First-principles data

CoInSi [P21/m, #11], +2% isotropic strain within the (010) plane
functional: r²SCAN+rVV10
DOS within ~0.2 eV of E_F: 0.515 states/eV per atom
energy difference ΔE with respect to the unstrained lattice: 8.256 meV per atom
mean in-plane stress σ_∥ (positive = tensile): 4.157 GPa

Zr5Ga [P4/mmm, #123]
functional: HSE06 hybrid DFT
DOS within ~0.2 eV of E_F: 1.007 states/eV per atom

BaCdGa2Al [I-4m2]
functional: r2SCAN meta-GGA
DOS within ~0.2 eV of E_F: 0.299 states/eV per atom

CrCu3As2 [P-4m2, #115]
functional: DFT-LDA
DOS within ~0.2 eV of E_F: 0.615 states/eV per atom
spin polarisation in the vicinity of the Fermi level: 6.20 %
largest atomic spin magnetic moment: 0.610 Bohr magnetons

HfPtZn2 [Fm-3m, #225]
functional: HSE06 hybrid DFT
DOS within ~0.2 eV of E_F: 0.266 states/eV per atom
average band velocity magnitude at E_F: 5.302 10⁵ m/s

Ti2CuPd5 [I4/mmm], -3.6% biaxial strain in the (001) plane
functional: PBEsol+SOC
DOS within ~0.2 eV of E_F: 1.006 states/eV per atom
largest atomic spin magnetic moment: 0.429 Bohr magnetons
largest orbital moment magnitude on any atom: 0.003 Bohr magnetons

ZrPt3Si2 [P6/mmm, #191]
functional: LDA (VWN)
DOS within ~0.2 eV of E_F: 0.746 states/eV per atom

Co3NiSi4 [R3, #146]
functional: DFT-LDA
DOS within ~0.2 eV of E_F: 0.383 states/eV per atom

WMoPd4 [P4/mmm, #123]
functional: WC
DOS within ~0.2 eV of E_F: 0.746 states/eV per atom

HfZr3Pt2 [P4mm]
functional: DFT-LDA
DOS within ~0.2 eV of E_F: 0.521 states/eV per atom

Ru2PdAl3 [Cmmm, #65]
functional: LAK
DOS within ~0.2 eV of E_F: 0.191 states/eV per atom

TaCoRh [C2/m, #12], -0.5% isotropic strain within the (001) plane
functional: HSE06 hybrid DFT
DOS within ~0.2 eV of E_F: 0.405 states/eV per atom
energy difference ΔE with respect to the unstrained lattice: 1.055 meV per atom
mean in-plane stress σ_∥ (positive = tensile): -2.459 GPa

NbS2 [R-3m, #166], -1.5% isotropic strain within the (0001) plane
functional: DFT-LDA
DOS within ~0.2 eV of E_F: 0.501 states/eV per atom
average band velocity magnitude at E_F: 5.101 10⁵ m/s
energy difference ΔE with respect to the unstrained lattice: 5.482 meV per atom
mean in-plane stress σ_∥ (positive = tensile): -3.088 GPa

Fe5Al2 [R-3m, #166]
functional: DFT (PBEsol)
DOS within ~0.2 eV of E_F: 0.679 states/eV per atom
spin polarisation in the vicinity of the Fermi level: -22.94 %
arithmetic mean of the Voigt and Reuss shear moduli: 82.68 GPa
VRH Young's modulus: 215.1 GPa
single-crystal elastic constant C11: 335.6 GPa
single-crystal elastic constant C12: 120.7 GPa

Sc2C [P-3m1, #164], +0.5% isotropic strain within the (0001) plane
functional: MS-PBEl
DOS within ~0.2 eV of E_F: 0.802 states/eV per atom
average band velocity magnitude at E_F: 2.151 10⁵ m/s
energy difference ΔE with respect to the unstrained lattice: 0.540 meV per atom
mean in-plane stress σ_∥ (positive = tensile): 1.161 GPa

ZrAlSe [P4/nmm, #129], in the unit cell of ZrGaSe
functional: MVS
DOS within ~0.2 eV of E_F: 0.456 states/eV per atom